formula, symmetry, system, functional, remark, calculated band gap [eV], experiment
Cu3AgO2, "Cmce, no. 64", -1% [100] uniaxial strain, PBEsol0, -, 2.52, -
PbSiN2, "P3m1, no. 156", -, r²SCAN+D3(BJ), -, 1.03, -
silicon dioxide, "P6222, no. 180", -, PBE+D3(BJ), -, 5.60, "SiO2 (amorphous, fused silica): band gap 8.7 eV"
TiTaNbCo9, P4mm, +3% biaxial strain in the (110) plane, DFT-LDA, -, 0.00, -
CrMo3CN3, "Pm, no. 6", at 1.5 gigapascals, SCAN, -, 0.00, -
SnSi5C6, "Cm, no. 8", -1.2% equibiaxial strain in (001), GGA-PBEsol, -, 0.67, -
ZrRbCsCl6, "F-43m, no. 216", -, HSE, -, 5.03, -
YLa3N, "Pm-3m, no. 221", -, WC, -, 0.00, -
Hg5S3SeTe, R3m, -1.5% biaxial strain in the (0001) plane, GGA-PBEsol, -, 0.00, -
Zr2CSi, Pmmn, -, vdW-DF-cx, -, 0.00, -
Ti2PbGeO6, "P4mm, no. 99", -, HSE, -, 2.49, -
ordered MoS0.5Te1.5, "Imm2, no. 44", -, HSE, -, 0.98, -
BiNbZr2H6, Amm2, at 1.5 GPa, rVV10, -, 0.00, -
AlGa3SbP3, R3m, -, HSEsol, -, 1.09, -
defect pyrochlore W2CsO6, -, "(001) plane strained biaxially by -4.5%, remaining dimensions unchanged", GGA-PBEsol, -, 0.00, -
NbCoPb, F-43m, -, GW (G₀W₀@PBE), -, 0.86, -
hexagonal boron nitride, -, -0.75% [1-100] uniaxial strain, PBE0@PBE, -, 5.58, "unstrained BN (hexagonal, P63/mmc): band gap 5.8 eV (direct)"
AlGaBN3, "Cm, no. 8", at 16 gigapascals, rev-vdW-DF2, -, 1.28, -
ordered Si0.5Ge0.5, "Pmma, no. 51", -, PBEsol0, -, 1.49, "Si0.5Ge0.5 (alloy, amorphous): optical gap 1.45 eV (film, hydrogenated a-Si,Ge:H, about 50 at.% Ge, glow discharge, Tauc plot)"
VCo2Si6, P-3m1, -, GGA-PBEsol, -, 0.00, -
ZrPbO2Se, "P4mm, no. 99", -2% equibiaxial strain in (100), PBE0@PBE, -, 3.48, -
ordered W0.5Mo0.5VO5, "P-4, no. 81", -, HSE, -, 2.65, -
InLaSrO4, "I4mm, no. 107", -, GGA-PBEsol, doubtful, 2.84, -
ordered CdSn0.5Si0.5N2, "Pc, no. 7", "+1.5% shear, axes [010] and [001]", GGA-PBE, -, 0.60, -
InBiTe3, -, sheet, GGA-PBEsol, -, 0.49, -
Al2Ti, "Fm-3m, no. 225", -, WC, -, 0.00, -
GeSc2Se2Te2, "I-4m2, no. 119", -, r²SCAN, -, 0.61, -
ZrSi3O8, "R3m, no. 160", -, HSE06@PBE, -, 6.15, -
NbLa3O7, "Cmcm, no. 63", -, HSE, -, 4.25, NbLa3O7 (phase not stated): band gap 3.9 eV (powder)
Pt3RbCsS4, "Cmmm, no. 65", -, HSE06@PBE, -, 2.54, -
willemite-II Si3N4, I-43d, -3% biaxial strain in the (110) plane, GFN1-xTB (tight binding), -, 4.43, unstrained Si3N4 (amorphous): band gap 5.0 eV (stoichiometric)
rock-salt germanium monotelluride, -, -, SCAN, doubtful: the gap is so narrow that the bands may be crossed or inverted, 0.10, "GeTe (R3m): optical gap 0.8 eV (crystalline, approximate absorption edge, probably Burstein-shifted above the true gap)"